DFT results

## monoclinic GeSi₂N₄ (Pm), +3.38% shear strain between [001] and [010]
PET-MAD-S 1.6 (machine-learned potential) results
energy relative to the unstrained cell: 3.697 meV/atom
shear stress: 3.195 GPa

## orthorhombic Sr₂RuO₂S₂ (Imm2), -1% biaxial strain in the (001) plane
r2SCAN meta-GGA results
energy relative to the unstrained cell: 2.762 meV/atom
mean in-plane stress, positive in tension: -2.282 GPa

## trigonal ordered CoPdSi₀.₅Ge₀.₅ (P3m1), -2.25% uniaxial strain along [0001]
PET-OMat-S (machine-learned potential) results
remark: doubtful: it relaxed to a cell whose proportions differ from the given one's by over 8%
energy relative to the unstrained cell: 0.617 meV/atom
uniaxial stress, positive in tension: -0.465 GPa

## HfTiNbN3 (P-3m1), -3% uniaxial strain along [0001]
PET-OMat-S (machine-learned potential) results
energy relative to the unstrained cell: 7.815 meV/atom
uniaxial stress, positive in tension: -7.806 GPa